TMA on the clean Ru(0001) surface, non-dissociative adsorption, θ = 0.99 nm⁻²; r2SCAN+rVV10 (remark: at best metastable, as a reacted form is lower in r2SCAN+rVV10); sum of the net atomic Bader charges over the adsorbate: 0.41 e; adsorption-induced work function change: -1.05 eV
butanal adsorbed on bare Mo(110), non-dissociative adsorption, θ = 0.89 nm⁻²; r2SCAN+rVV10; sum of the net atomic Bader charges over the adsorbate: -1.02 e; adsorption-induced work function change: -0.62 eV